Calculated properties

1. A15 Mo3Si, -3% biaxial strain parallel to (110), zero out-of-plane strain: CHGNet 0.3.0 (machine-learned potential) strain-induced change in total energy 55.80 meV/atom, avg. in-plane stress (+ = tension) -19.93 GPa